DFT results

We ran TM on rhombohedral InZnAsSe (No. 160) (biaxially strained by +0.5% in the (0001) plane) (remark: doubtful: the cell isn't fully relaxed) and found that its E_strained − E_unstrained is 0.320 meV atom⁻¹ and its average in-plane normal stress (+ tensile, − compressive) is 0.495 GPa.

When tetragonal Cu2AgI4 (No. 111) (biaxially strained by +1.2% in the (001) plane) is calculated with r²SCAN, the E_strained − E_unstrained is 0.733 meV atom⁻¹ and the average in-plane normal stress (+ tensile, − compressive) is 0.307 GPa.

We ran PBEsol on monoclinic BiAuSr2O6 (No. 12) (+1.6% biaxial strain in (010), no Poisson relaxation) and found that its E_strained − E_unstrained is 5.261 meV atom⁻¹ and its average in-plane normal stress (+ tensile, − compressive) is 3.391 GPa.

We ran HSE12s on silicon-III (under +1.8% shear between [001] and [110]) and found that its E_strained − E_unstrained is 1.373 meV atom⁻¹ and its stress in shear is 1.377 GPa.